an isolated pair of neutral Ag and Sn atoms, lowest electronic state found by scalar-relativistic r2SCAN -> energy of the next electron configuration found above the lowest (0.35 Å apart) 0.31 eV, energy of the next electron configuration found above the lowest (0.4 Å apart) 0.49 eV, energy of the next electron configuration found above the lowest (0.45 Å apart) 0.63 eV, energy of the next electron configuration found above the lowest (0.5 Å apart) 0.13 eV, energy of the next electron configuration found above the lowest (0.7 Å apart) 0.89 eV, energy of the next electron configuration found above the lowest (1 Å apart) 0.35 eV
pair of neutral H and Ir atoms in vacuum, lowest-energy electronic state found by scalar-relativistic r2SCAN -> energy of the next electron configuration found above the lowest (0.7 Å apart) 0.09 eV, energy of the next electron configuration found above the lowest (0.8 Å apart) 0.06 eV, energy of the next electron configuration found above the lowest (0.9 Å apart) 0.01 eV, energy of the next electron configuration found above the lowest (1 Å apart) 0.09 eV, energy of the next electron configuration found above the lowest (1.1 Å apart) 0.16 eV, energy of the next electron configuration found above the lowest (1.2 Å apart) 0.23 eV
an isolated pair of neutral Sn and Hf atoms, lowest electronic state found by scalar-relativistic r2SCAN -> energy of the next electron configuration found above the lowest (1 Å apart) 0.30 eV, energy of the next electron configuration found above the lowest (1.1 Å apart) 0.19 eV, energy of the next electron configuration found above the lowest (1.2 Å apart) 0.03 eV, energy of the next electron configuration found above the lowest (1.3 Å apart) 0.26 eV, energy of the next electron configuration found above the lowest (1.4 Å apart) 0.21 eV, energy of the next electron configuration found above the lowest (1.5 Å apart) 0.07 eV
pair of neutral Cu and Ge atoms in vacuum, lowest-energy electronic state found by scalar-relativistic r2SCAN -> energy of the next electron configuration found above the lowest (1.6 Å apart) 0.30 eV, energy of the next electron configuration found above the lowest (1.8 Å apart) 0.60 eV, energy of the next electron configuration found above the lowest (2 Å apart) 0.77 eV